DFT results

* ordered Sc0.75In0.25N (Pmmm, orthorhombic), neutral vacancy on the indium sublattice, periodic cell with 32 atoms: LDA (remark: doubtful: the moment doesn't fit the electron count, so bands are partly filled on this k-mesh) total spin moment per cell 1.594 μB, largest on-site spin moment 0.147 μB
* cubic Na3SbSe4, phosphorus-for-selenium substitution, 1/16 substitution: PBE+D3(BJ) total spin moment per cell 1 μB, largest on-site spin moment 0.683 μB
* BiLaOTe2 (Cmme, orthorhombic), arsenic-for-tellurium substitution (5-fold site), 1/12 substitution: PBE+D4 (remark: doubtful: the moment doesn't fit the electron count, so bands are partly filled on this k-mesh) total spin moment per cell 0.767 μB, largest on-site spin moment 0.192 μB
* BiBrO, lead-for-bismuth substitution in a sheet, 1/8 substitution: PBE total spin moment per cell 1 μB, largest on-site spin moment 0.237 μB
* beta-N4Si3, neutral vacancy on the silicon sublattice, periodic cell with 28 atoms: PBE+D3 total spin moment per cell 3.908 μB, largest on-site spin moment 0.912 μB
* HgO6Sb2 (P-31m, trigonal), silicon-for-antimony substitution, 1/6 substitution: PBE total spin moment per cell 0.999 μB, largest on-site spin moment 0.087 μB
* K4Na4AsPCl2 (Pm), neutral Na vacancy (next to 3 Cl and 1 P), 24-atom cell: PBEsol (remark: doubtful: the moment doesn't fit the electron count, so bands are partly filled on this k-mesh) total spin moment per cell 0.842 μB, largest on-site spin moment 0.109 μB
* α-quartz GeO2 (P3221), neutral Ge vacancy, 27-atom cell: rSCAN total spin moment per cell 3.993 μB, largest on-site spin moment 0.873 μB
* O5Ta2 (Pmmn, orthorhombic), nitrogen-for-oxygen substitution (site 3 of 3), x_N = 10%: PBEsol (remark: doubtful: the moment doesn't fit the electron count, so bands are partly filled on this k-mesh) total spin moment per cell 0.714 μB, largest on-site spin moment 0.361 μB
* ordered AlSb0.25As0.75 (P-43m, cubic), neutral vacancy on the antimony sublattice, periodic cell with 32 atoms: PBEsol0 (remark: doubtful) total spin moment per cell 0.500 μB, largest on-site spin moment 0.024 μB
* Cd2MgS4Zn (P3m1, trigonal), gallium-for-zinc substitution, 1/4 substitution: PBEsol (remark: doubtful: the moment doesn't fit the electron count, so bands are partly filled on this k-mesh) total spin moment per cell 0.668 μB, largest on-site spin moment 0.176 μB
* Mg2MoO6Ta (R3, rhombohedral), neutral magnesium antisite on the tantalum site, periodic cell with 40 atoms: PBEsol (remark: not the ground state) total spin moment per cell 8.999 μB, largest on-site spin moment 2.262 μB